Calculated properties

r2SCAN gives a Ca4Ba3(107) slab (space group I4/mmm) an electron work function of 2.50 eV.
r2SCAN gives the (201) surface of SmPtGe (space group Pnma) an electron work function of 3.40 eV.
r2SCAN gives a SnDy3C(210) slab (space group Pm-3m) an electron work function of 3.15 eV.
r2SCAN gives a Sc4LiGe4(021) slab (space group Pnma) an electron work function of 3.71 eV.
r2SCAN predicts that a Ga4Co2Mn(312) slab (space group P4/mmm) has an electron work function of 4.30 eV.
r2SCAN gives the (221) surface of TaMn3 (space group Fm-3m) an electron work function of 3.89 eV.
r2SCAN+rVV10 gives a SnHf2(10-10) slab (space group P6_3/mmc) an electron work function of 3.83 eV.
r2SCAN+rVV10 predicts that a Sn2InPd(201) slab (space group Cmce) has an electron work function of 4.36 eV.
r2SCAN predicts that a Hf2Ge(111) slab (space group I4/mcm) has an electron work function of 3.89 eV.
r2SCAN+rVV10 predicts that a GaSm2LiO(211) slab (space group P4/mmm) has an electron work function of 2.87 eV.
r2SCAN+rVV10 gives a Ti2LiS4(20-1) slab (space group C2/m) an electron work function of 5.05 eV.
r2SCAN predicts that an IrRhGd2(211) slab (space group Fm-3m) has an electron work function of 3.08 eV.
r2SCAN predicts that an InNi6Y12(110) slab (space group Im-3) has an electron work function of 3.49 eV.
r2SCAN predicts that a Ga5Pd3Er2(010) slab (space group Cmc2_1) has an electron work function of 4.55 eV.
r2SCAN gives the (101) surface of ScRuB2 (space group Pnma) an electron work function of 2.94 eV.
r2SCAN gives the (201) surface of ZrNi4P2 (space group P42/mnm) (no spin) an electron work function of 4.47 eV.